First-principles data

α-cristobalite SiO2(101) surface with 4.9 single silanol groups per nm², band of the rock of CH3 bonded to Si (mixed with the antisymmetric Si-C stretch of CH3 bonded to Si; the 3rd highest in wavenumber of 3 such; one mode per cell) at the reacting site after the step O-H* + SiMe3(OEt) → O-SiMe2(OEt)* + CH4, 1.6 nm² per periodic cell by DFT (PBEsol) (remark: such values missed their lab check in r2SCAN+rVV10; the product may have lower forms) -> harmonic wavenumber 667 cm-1
monoclinic HfO2 in P21/c, Lu substituting for Hf complexed with C substituting for O, charge 0, spin 1/2, on the O site with 3 Hf at a mean 2.08 Å, about C1 symmetry, nucleus: Hf with 7 O at 2.04 to 2.24 Å, 3.14 Å from the atom with the most spin by DD-PBE0 on HSE06 geometries (remark: the isotropic part lacks core polarization) -> isotropic ¹⁷⁷Hf hyperfine coupling a 24.6 MHz, axial ¹⁷⁷Hf hyperfine coupling b (A∥ = a + 2b) 1.70 MHz